Computed values

With DFT (LDA), we obtain for rhombohedral Ag2AuIn6Ni3Pd3 (space group R3) (remark: doubtful: it includes the strain energy of another functional's geometry) a mixing enthalpy with respect to P3m1 PdNiAuIn2 and P3m1 PdNiAgIn2 of 0.432 meV/atom.